Simulation summary

Calculations on the elementary step Al(C2H5)3* → Al(C2H5)2* + C2H5* over the Al termination of Al3Ta(110) in the presence of preadsorbed tantalum (17.9 atoms/nm²) (1.4 nm² of surface per periodic cell) with rev-vdW-DF2 (remark: this method missed its lab check on clean surfaces' barriers; an adsorbed state may be short-lived; it may split as it lands; no saddle, as the path falls straight to the products; the top lies below the separated reactants or products) yield a maximum energy along the proposed reaction path, relative to the adsorbed reactant of -0.02 eV.
With rev-vdW-DF2, we obtain for the reaction Si3H8* → SiH3SiH2* + SiH3* on the Ni/Si termination of NiSi(111) precovered by iPr-amd at 1.3 per nm² (1.54 nm² cell, iPr-amd: N,N'-diisopropylacetamidinate) (remark: this method missed its lab check on clean surfaces' barriers; the layer rearranges into a higher form than its reference, and a lower one may exist; the clean surface's cell may differ in width) a change in transition-state energy from the clean surface, with both energies relative to the gas of 0.07 eV.
Calculations on a surface O atom (bonded to Si, and to Fe of the adsorbate; 0.4 Å below the adsorbate-free surface's top heavy atom) beside the adsorbed product of the step O-Fe(C5H5)* + H2S → O-Fe(SH)* + CpH (earlier: FeCp2 binds at O-H and loses Cp as CpH) on (101)-oriented α-cristobalite SiO2 with a single-silanol surface concentration of 4.9 × 10¹⁴ cm⁻² (θ = 0.61 nm⁻²) with HSE06 ΔSCF on r2SCAN+rVV10 geometries (remark: its lab check passed, but had no case like this; the product may have lower forms) yield a BE(O 1s) relative to E_vac of the surface prior to adsorption (single-line experimental calibration) of 536.51 eV and an O 1s core-level shift with respect to the substrate line of -1.44 eV.
With RPBE ΔSCF on r2SCAN+rVV10 geometries, we obtain for a Co atom (in C5H5Co; bonded to 5 C, and to 4 Mo of the surface) of the adsorbed product of the step CoCp2 → Co(C5H5)* + C5H5* on bare Mo(110) (coverage 0.89 per nm²) (remark: its lab check passed, but had no case like this; its calibration, in a metal, may not carry over; the product may have lower forms; less sure for a transition metal in a compound) an E_B(Co 2p3/2) (E_F = 0, calibrated to one experimental line) of 778.60 eV.
Calculations on the reaction Sn-O + H2O → Sn-OH + H-O of one molecule with one Sn-O bond in SnO2 in non-crystalline form (single typical site: bond length 2.22 Å, Sn under attack with 7 O neighbors, departing O with 3 Sn neighbors and angles to the bond of 113° and 139°) with r2SCAN+rVV10 (remark: a learned potential made the glass; other bonds change too; the attacked bond doesn't fully break) yield a ΔE_ZPE for the reaction (starting from the free gas and the empty glass) of 0.15 eV.
With LAK on r2SCAN geometries, we obtain for an In atom (bonded to 6 O; 3.85 Å from the defect) at an O vacancy (charge 0; the missing O was bonded to 4 In; nearest metals In at 1.9 Å, In at 2.2 Å, In at 2.3 Å, In at 2.7 Å and In at 3.9 Å) in In-Ga-Zn oxide (amorphous, 4:1:1 metal atomic ratio) (remark: such values missed their lab check, which had only other elements; a learned potential made the glass) a ¹¹⁵In C_Q of -197 MHz.
Calculations on Si diffusion by exchange with a vacancy in Ni2Al3 (P-3m1, no. 164) (Ni-site substitutional–vacancy pair, vacancy also on the Ni site) with DFT-r2SCAN yield a silicon Bader net charge in the minimum-energy state of -1.83 e, a m_Si, lowest-energy state of 0 Bohr magnetons, a defect-induced volume change upon relaxation, lowest-energy state of 2.8 Å^3, a d_min(Si-Al) in the lowest-energy configuration of 2.48 Å and a d_min(Si-Ni) in the lowest-energy configuration of 2.50 Å.
Calculations on aqueous Si-Br bond hydrolysis in the halogen-etched Si model cluster Si(SiH3)3-Br (with 1 more explicit water, in pure H2O, adduct-forming associative path) with DLPNO-CCSD(T)/CBS//B3LYP-D4 plus ωB97M-V/SMD solvation (remark: this method missed its lab check; the change with temperature is unreliable; rough, as its top isn't a saddle) yield a log10(k_Eyring/s⁻¹) per bond at 80 °C in pure water of -0.5 and a log10(k_Eyring/s⁻¹) per bond at 160 °C in pure water of 0.7.